Simulation summary

crystal  method  remark  added thickness [Å]  energy per cation from its crystalline oxide [eV]
a-SiO₂/largely crystalline HfO₂ with a layer of (Po,La)Ox, Po:La = 75:25  r2SCAN  a learned potential made the glass  3.116  -0.178
a-SiO₂/largely crystalline HfO₂ with a layer of (Po,Ti)Ox, Po:Ti = 50:50  r2SCAN  a learned potential made the glass  2.803  0.060